{"formula": "O₂ adsorbed on Ru(101̄5) precovered with 2.2 tmm per nm²", "case": "1.35 nm² cell, tmm: trimethylenemethane", "xc": "rev-vdW-DF2", "remark": "the layer rearranges into a lower form than its reference; an adsorbed state may be short-lived; it may split as it lands; the search may have missed a lower arrangement of the layer", "smallest bond length between O of the adsorbate and Ru of the surface [Å]": 1.90, "length of the O–O bond in the adsorbed state [Å]": 1.47}